First-principles data

harmonic transition-state theory on r2SCAN+rVV10//rev-vdW-DF2 run on Ni(CO)4* → Ni(CO)3* + CO* step on the Ni/Si-terminated NiSi(010) slab (bulk axes ordered b < a < c) (remark: the same calculation in rev-vdW-DF2 missed its lab check on barriers; it probably has a faster way to split) finished: log10 of the forward rate constant in s⁻¹ at 200 °C = 9.8, log10 of the forward rate constant in s⁻¹ at 300 °C = 10.3, log10 of the forward rate constant in s⁻¹ at 400 °C = 10.7, common logarithm of the rate constant of the back reaction in s⁻¹ per site, at 300 °C and unit coverages = 2.5, log10 of the reactive uptake coefficient per gas-surface collision at T = 300 °C = 0.0
harmonic transition-state theory on optB88-vdW//rev-vdW-DF2 run on the reaction CHCHCHCHC* + O* → CCHCHCHC* + OH* on Ru(10-15) (remark: the same calculation in rev-vdW-DF2 missed its lab check on barriers) finished: log10(kf/s⁻¹) at 200 °C, per site at unit coverages = -1.9, log10(kf/s⁻¹) at 300 °C, per site at unit coverages = 0.7, log10(kf/s⁻¹) at 400 °C, per site at unit coverages = 2.5, common logarithm of the rate constant of the back reaction in s⁻¹ per site, at 300 °C and unit coverages = -2.7
harmonic transition-state theory on r2SCAN+rVV10//rev-vdW-DF2 run on loss of one H atom from adsorbed CH3CH2CH to the Mo(110) surface, leaving CH3CH2C* and H* (remark: the same calculation in rev-vdW-DF2 missed its lab check on barriers) finished: log10 of the forward rate constant in s⁻¹ at 200 °C = 12.2, log10 of the forward rate constant in s⁻¹ at 300 °C = 12.4, log10 of the forward rate constant in s⁻¹ at 400 °C = 12.6, common logarithm of the rate constant of the back reaction in s⁻¹ per site, at 300 °C and unit coverages = 4.4
harmonic transition-state theory on optB88-vdW//rev-vdW-DF2 run on reaction Ir(MeCp)(chd)* → Ir(MeCp)* + chd* on Ir(211), chd: 1,3-cyclohexadiene (remark: the same calculation in rev-vdW-DF2 missed its lab check on barriers; DFT didn't follow the whole path; an earlier saddle may be higher) finished: log10 of the forward rate constant in s⁻¹ at 200 °C = 7.2, log10 of the forward rate constant in s⁻¹ at 300 °C = 8.2, log10 of the forward rate constant in s⁻¹ at 400 °C = 8.9, common logarithm of the rate constant of the back reaction in s⁻¹ per site, at 300 °C and unit coverages = -5.7, log10 of the reactive uptake coefficient per gas-surface collision at T = 300 °C = 0.0
harmonic transition-state theory on RPBE//rev-vdW-DF2 run on the reaction NH3* + I* → NH2* + HI* on Si-terminated tetragonal MoSi2(112) (remark: a lower minimum lies just before the saddle) finished: log10(kf/s⁻¹) at 200 °C, per site at unit coverages = 1.7, log10(kf/s⁻¹) at 300 °C, per site at unit coverages = 3.8, log10(kf/s⁻¹) at 400 °C, per site at unit coverages = 5.2
harmonic transition-state theory on r2SCAN+rVV10//rev-vdW-DF2 run on the reaction SiH2Cl* → SiH2* + Cl* on Rh(211) (remark: the same calculation in rev-vdW-DF2 missed its lab check on barriers; a bond is so stretched that an adsorbate may be little more than its pieces; the slab's lower magnetic state isn't used) finished: log10 of the forward rate constant in s⁻¹ at 200 °C = 11.9, log10 of the forward rate constant in s⁻¹ at 300 °C = 12.0, log10 of the forward rate constant in s⁻¹ at 400 °C = 12.0
harmonic transition-state theory on rev-vdW-DF2 run on reaction Al(CH3CH(CH2)CH3)2(Cp)* → Al(CH3CH(CH2)CH3)(Cp)* + CH3CH(CH2)CH3* on Al-terminated Al3Ti(110) (remark: this method missed its lab check on barriers; the path may rise further; only an estimate, as no saddle converged) finished: log10 of the forward rate constant in s⁻¹ at 200 °C = 5.1, log10 of the forward rate constant in s⁻¹ at 300 °C = 6.4, log10 of the forward rate constant in s⁻¹ at 400 °C = 7.4, common logarithm of the rate constant of the back reaction in s⁻¹ per site, at 300 °C and unit coverages = -0.1, log10 of the reactive uptake coefficient per gas-surface collision at T = 300 °C = -4.9
harmonic transition-state theory on RPBE//rev-vdW-DF2 run on formation of TiCl* and CH3* from Ti(CH3)Cl* on (021)-oriented C49-TiSi2 with silicon termination (axis convention a < c < b) (remark: the barrier may be too low, as DFT didn't follow the whole path) finished: log10 of the forward rate constant in s⁻¹ at 200 °C = 11.9, log10 of the forward rate constant in s⁻¹ at 300 °C = 12.0, log10 of the forward rate constant in s⁻¹ at 400 °C = 12.1, common logarithm of the rate constant of the back reaction in s⁻¹ per site, at 300 °C and unit coverages = 5.4